First-principles data

intermetallic La₄Ce₂CoSn₂ in Amm2 was studied in GGA-PBEsol (remark: doubtful: the cell and its end members may not have kept one structure), where its excess enthalpy over a mechanical mixture of P6̄2m La₆CoSn₂ and P6̄2m Ce₆CoSn₂ equals 61.33 meV/atom.